{"formula": "Ga1 In2 N4 Sc1", "sg": "No. 166", "xc": "SevenNet-l3i5 (machine-learned potential)", "volume per atom [Å3/atom]": 11.9}
{"formula": "molybdenum diselenide", "case": "2D sheet", "xc": "r²SCAN+rVV10", "VBM depth below vacuum [eV]": 5.53}
{"formula": "Ni1 Pt1 Se2", "case": "2D sheet", "xc": "rSCAN", "remark": "doubtful", "work function φ [eV]": 5.32}
{"formula": "ordered In0.5Ga0.5Se", "case": "2D sheet, two monolayers in the same orientation, selenium above gallium", "xc": "r²SCAN+D3(BJ)", "remark": "doubtful", "VBM depth below vacuum [eV]": 5.59}
{"formula": "face-centered cubic palladium", "xc": "vdW-DF-cx", "direction-averaged Drude plasma frequency [eV]": 7.322, "bulk resistivity × MFP, directional mean [10⁻¹⁶ Ω m²]": 4.191, "expt.": "plasma energy 5.5 eV"}
{"formula": "Sn2Pb2Se2TeS", "sg": "P4/mmm", "case": "2 + 2 superlattice", "xc": "PBE", "volume per atom [Å3/atom]": 29.7}
{"formula": "ScBiSe2Te", "case": "sheet, two layers, turned 180°, Te over Bi", "xc": "PET-OMAD-S+D3(BJ) (machine-learned potential)", "interlayer binding energy Eb of the two sheets [J/m^2]": 0.679}
{"formula": "Nb1 S2 Se2 W1", "sg": "No. 6", "xc": "r2SCAN", "near-Fermi-level density of states (DOS, window half-width ≈ 0.4 eV) [states/eV per atom]": 0.405}
{"formula": "ordered Pt3Sb0.5As0.5", "sg": "No. 107", "case": "1/1 SL", "xc": "PBE", "volumetric mass density [g cm⁻³]": 16.90, "mean nearest-neighbour (NN) spacing [Å]": 2.716, "lattice parameter a [Å]": 3.968, "c [Å]": 17.07, "Sb–neighbour distance averaged over the 12 closest atoms [Å]": 2.883, "As–neighbour distance averaged over the 12 closest atoms [Å]": 2.909}
{"formula": "C2 Nb1 Sb1", "case": "2D sheet, 180°-twisted bilayer, Sb-on-Sb stacking", "xc": "LDA", "remark": "doubtful", "VBM depth below vacuum [eV]": 5.94}
{"formula": "Al1 Ru2 Ti1", "sg": "No. 123", "xc": "PBE", "remark": "doubtful: the average over energy may be far from the value at the Fermi level itself, and can even change the other way", "near-Fermi-level density of states (DOS, window half-width ≈ 0.4 eV) [states/eV per atom]": 0.557}
{"formula": "FeCoPdNi", "sg": "Pmmm", "xc": "PBEsol", "lattice parameter a [Å]": 3.562, "b-axis lattice constant [Å]": 3.581, "c [Å]": 3.692, "volumetric mass density [g cm⁻³]": 9.869, "mean nearest-neighbour (NN) spacing [Å]": 2.526, "Co–neighbour distance averaged over the 12 closest atoms [Å]": 2.554}
{"formula": "Co3 Ge2", "sg": "No. 187", "xc": "r²SCAN+rVV10", "net magnetization [μ_B/atom]": 0.55}
{"formula": "NaLaTiSnO6", "sg": "P4mm", "case": "1 + 1 superlattice", "xc": "LDA", "CBM effective mass [m_0]": 0.63}
{"formula": "Sn1 Te2 Zn1", "case": "2D sheet, double layer, 180° relative rotation, Te facing a hollow of the other layer", "xc": "r²SCAN+D3(BJ)", "calculated energy gap [eV]": 0.31}
{"formula": "F2 S1 Ta1", "sg": "No. 123", "xc": "PBEsol", "lattice parameter a [Å]": 4.048, "c [Å]": 4.664, "volumetric mass density [g cm⁻³]": 5.455, "mean nearest-neighbour (NN) spacing [Å]": 2.101, "Ta–neighbour distance averaged over the 4 closest atoms [Å]": 2.024}
{"formula": "O6 Re1 Sc1 Sr2", "sg": "No. 225", "xc": "WC", "near-Fermi-level density of states (DOS, window half-width ≈ 0.4 eV) [states/eV per atom]": 0.390}
{"formula": "Ti1 W2", "sg": "No. 69", "xc": "PBE", "near-Fermi-level density of states (DOS, window half-width ≈ 0.4 eV) [states/eV per atom]": 0.937}
{"formula": "Cd1 S1 Se1 Zn1", "sg": "No. 160", "xc": "AM05", "volume per atom [Å3/atom]": 24.3}
{"formula": "Al4 As1 P2 Sb1", "sg": "No. 82", "xc": "PBEsol", "volumetric mass density [g cm⁻³]": 3.305, "mean nearest-neighbour (NN) spacing [Å]": 2.421, "lattice parameter a [Å]": 5.699, "c [Å]": 11.34, "Al–neighbour distance averaged over the 4 closest atoms [Å]": 2.468}
{"formula": "C1 Hf2 N1", "sg": "No. 123", "case": "1/1 SL", "xc": "PET-OMat-S (machine-learned potential)", "volume per atom [Å3/atom]": 12.1}
{"formula": "ordered In0.25Al0.75P", "sg": "No. 38", "xc": "r2SCAN", "calculated energy gap [eV]": 1.70}
{"formula": "ordered Sn0.5Si0.5C", "sg": "No. 115", "xc": "PBEsol", "calculated energy gap [eV]": 1.05}
{"formula": "N1 Nb2 O1", "sg": "No. 166", "xc": "PBEsol", "near-Fermi-level density of states (DOS, window half-width ≈ 0.4 eV) [states/eV per atom]": 0.554}